Q: What does DD-PBE0 on HSE06 geometries give for the La_Hf-Al_Hf associate in baddeleyite-type HfO2 (charge -1, spin 1/2, about C1 symmetry, nucleus: La with 8 O at 2.23 to 3.26 Å, part of the defect, 2.47 Å from the atom with the most spin) (remark: this charge is never the stable one)?
A: The net unpaired spin inside the atomic Voronoi polyhedron is 0.014 electrons.

Task: estimate the PBEsol on HSE06 geometries result for the Se_Si-S_Si associate in c-Si (charge +1, spin 1/2, about C3v symmetry, nucleus: Se with 3 Si at 2.41 Å, part of the defect, 4.19 Å from the atom with the most spin) (remark: probably depends on the cell's size; sensitive to the k-mesh).
Answer: net unpaired spin inside the atomic Voronoi polyhedron 0.020 electrons

Q: What does r2SCAN on HSE06 geometries give for the H_i-C_Si associate in zinc-blende SiC (3C polytype, charge 0, spin 1/2, about C3v symmetry, nucleus: C with 3 C at 1.57 Å and 1 H at 1.65 Å, part of the defect and with the most spin)?
A: The net unpaired spin inside the atomic Voronoi polyhedron is 0.436 electrons.